Calculated properties

We ran r2SCAN on a freestanding 1.43 nm thick membrane with (11-20) surface orientation, made of trigonal Al₃Cu₂ (P-3m1, #164) (conduction along [0001] at 300 K, 7 atomic planes thick) (remark: not checked against measurements) and found that its ballistic conductance normalised to width is 8.70 G₀/nm, its ballistic Landauer conductance per cross-sectional area G/A is 0.470 ×10¹⁵ S/m², its ballistic conductance per unit area normalised by its bulk value is 0.884 and its electrical conductivity normalized to the bulk value for the same constant relaxation time is 0.716.
When a freestanding 0.44 nm thick membrane with (10-10) surface orientation, made of trigonal Al₃Pt₂ (P-3m1, #164) (conduction along [0001] at 300 K, 4 layers of atoms, each face ending in aluminum) is calculated with PBEsol on rescaled r2SCAN geometries (remark: not checked against measurements; very sensitive to the Fermi level), the conductance per unit width in the ballistic limit (Fermi energy shifted by -0.2 eV) is 0.701 G₀/nm, the conductance per unit width in the ballistic limit (Fermi energy shifted by -0.1 eV) is 0.506 G₀/nm, the conductance per unit width in the ballistic limit (Fermi energy shifted by +0.1 eV) is 0.897 G₀/nm and the conductance per unit width in the ballistic limit (Fermi energy shifted by +0.2 eV) is 0.918 G₀/nm.
We ran RPBE on rescaled r2SCAN geometries on a freestanding 1.24 nm thick membrane with (111) surface orientation, made of orthorhombic titanium disilicide (TiSi₂) (Fddd, #70) (a<b<c axis convention, 20 atomic layers, both sides ending in Si with the cut 0.28 Å above the next Si layer, ordered layer of adsorbed N (4.4 atoms/nm²) on the top surface, evaluated at 300 K for current along [10-1]) (remark: not checked against measurements) and found that its conductance per unit width in the ballistic limit (Fermi energy shifted by -0.2 eV) is 6.29 G₀/nm, its conductance per unit width in the ballistic limit (Fermi energy shifted by -0.1 eV) is 6.30 G₀/nm, its conductance per unit width in the ballistic limit (Fermi energy shifted by +0.1 eV) is 5.07 G₀/nm and its conductance per unit width in the ballistic limit (Fermi energy shifted by +0.2 eV) is 4.64 G₀/nm.